Simulation summary

formula, space group, system, theory, computed smallest direct gap [eV], "uniaxial stress, positive in tension [GPa]"
Ba2LaNbO6, C2/m, "+3% uniaxial strain along [010], other dimensions held", HSE06, 4.627, 5.603